compound; symmetry; case; method; remark; surface energy γ [J m⁻²]
(311)-oriented Sn4Fe3 surface; C2/m, no. 12; -; r²SCAN; -; 1.0
(212)-oriented Pt2PdY surface; P4/mmm, no. 123; -; LDA; -; 2.1
eulytine (Bi4Si3O12); -; (100) face; r²SCAN; -; 1.0
Ge3Si; P3m1; (10-12) surface; r²SCAN; may be polar; 1.3
Cs2BaSiO4; C2/m; (11-1) surface; r²SCAN; -; 0.4
(10-3)-oriented MgY3ONSe3 surface; P21/m, no. 11; -; r2SCAN+rVV10; -; 0.9
(01-15)-oriented ordered In0.5Ga0.5N surface; R3m, no. 160; -; r²SCAN; may be polar; 1.9
(10-13)-oriented BeTiP surface; P63/mmc, no. 194; -; r²SCAN; -; 1.0
PmCd2F7; P-1; (1-100) surface; r2SCAN+rVV10; -; 0.9
(10-10)-oriented SnSi2N4 surface; R-3, no. 148; -; r²SCAN; -; 2.2
(100)-oriented WScBaKO6 surface; F-43m, no. 216; -; PBEsol; -; 1.0
(101)-oriented RhMg4LiF12 surface; I41md, no. 109; -; r²SCAN; may be polar; 0.8